First-principles data

1. Si0.5Ge0.5(100)-(2×1), with one H on each dimer atom versus amorphous SiO2 with 4.1 OH per nm², initial uptake of SiHCl3 with no inhibitor, gas-phase precursor at a pressure of 10 Pa: transition-state theory on rev-vdW-DF2//r²SCAN+rVV10 (no better than guessing on published processes) (remark: this method missed its lab check on sticking probabilities; first steps on ideal surfaces, not a film's selectivity; one patch of a glass that a learned potential made; the limits are for a further step that takes 1 s or no time; the slab has a lower form; this approach missed its lab check on selectivity; uptake on H-terminated SiGe may be too high) lower bound on log10 of the ratio of the uptake rate on H-terminated SiGe to that on SiO2 at 400 °C -5.8, lower bound on log10 of the ratio of the uptake rate on H-terminated SiGe to that on SiO2 at 500 °C -4.7, lower bound on log10 of the ratio of the uptake rate on H-terminated SiGe to that on SiO2 at 600 °C -3.9, upper limit of log10(uptake rate on H-terminated SiGe / uptake rate on SiO2) at 400 °C -3.4, upper limit of log10(uptake rate on H-terminated SiGe / uptake rate on SiO2) at 500 °C -2.7, upper limit of log10(uptake rate on H-terminated SiGe / uptake rate on SiO2) at 600 °C -2.1